* Sr₂Bi₂O₇ [No. 74], Y_Sr (site 1 of 2), site fraction 1/8: HSE06 calculated largest eigenvalue gap in the neighborhood of the Fermi level 1.500 eV, calculated E_LUMO − E_HOMO 0.000 eV